{"formula": "Ag solute atom in the Σ9 (114)/[1-10] symmetric tilt GB of face-centred cubic Cu", "case": "segregation site: most compressed Cu, boundary area per solute atom = 1.08 nm²", "xc": "DFT (r2SCAN)", "remark": "this method missed its lab check", "E_seg vs. substitutional solute in bulk Cu (E_seg < 0: segregation favored) [eV]": 0.05}